| compound | symmetry | case | functional | remark | result |
|---|---|---|---|---|---|
| β-Ga2O3 | - | As_Ga defect, Ga site, CN = 4 (O), d_avg = 1.84 Å, M = 0 μB (q = +2), 1 μB (q = +1) | HSE06 | one charge is never the lowest (negative U); the host also self-traps holes; such energies were too low in their lab check | classical (Franck-Condon) emission energy for radiative hole capture at charge +1 1.47 eV |
| baddeleyite-type HfO2 | - | (Si_Hf + Si_Hf) complex, total magnetization (μB): 1 for q = -1, 0 for q = -2 | HISS | one charge is never the lowest (negative U); the host also self-traps holes; such values missed their lab check | classical (Franck-Condon) emission energy for radiative hole capture at charge -2 4.10 eV |
| beta-Si3N4 | - | (B_Si + C_N) complex, N site, CN = 3 (Si), d_avg = 1.73 Å, M = 1 μB (q = +1), 0 μB (q = 0) | r²SCAN | such energies were too low in their lab check | vertical PL energy, conduction band electron captured by the defect at q = +1 2.82 eV; vertical hole photoionization energy of the defect in charge state +1 2.17 eV |
| HfZrO4 | Pc | N on O's site, on the O site with 2 Hf + 1 Zr neighbours at a mean 2.11 Å, net spin 1 μB at charge +2 and 0 μB at charge +1, in a metastable form at charge +2 | DD-r2SCAN | the host also self-traps holes; such values missed their lab check | classical (Franck-Condon) emission energy for radiative hole capture at charge +1 0.60 eV; vertical hole photoionization energy of the defect in charge state +2 3.44 eV |